DFT results

| crystal | space group | method | result |
|---|---|---|---|
| ScPtAs | P-62m | DFT (r2SCAN) | ε_2^inter(3 eV) 15; ε_2^inter(5 eV) 8.9 |
| Cu₃Au₄Ga | Pmma | DFT (r2SCAN) | ε_2^inter(0.5 eV) 97; ε_2^inter(0.75 eV) 45; ε_2^inter(1 eV) 26; ε_2^inter(1.25 eV) 12; ε_2^inter(1.5 eV) 6.9; ε_2^inter(2 eV) 6.2 |
| HfTi₃As₄ | P3m1 | DFT (r2SCAN) | Hf 5d projected DOS at the Fermi level (states/eV per Hf atom) 0.46; Ti 3d projected DOS at the Fermi level (states/eV per Ti atom) 0.90; As 4s projected DOS at the Fermi level (states/eV per As atom) 0.003; As 4p projected DOS at the Fermi level (states/eV per As atom) 0.038 |
| TbP | Fm-3m | DFT (r2SCAN) | ε′(633 nm) 7.1; Im(ε) at 633 nm 9.8 |